{"compound": "Ag2AlInSe4", "space_group": "#82", "method": "r2SCAN+rVV10", "net moment [μB/atom]": 0.00}
{"compound": "H-LaBO3", "space_group": "P21/m", "method": "r2SCAN", "lattice thermal conductivity in its best direction at 300 K by the Boltzmann equation in r2SCAN [W/(m K)]": 3.21}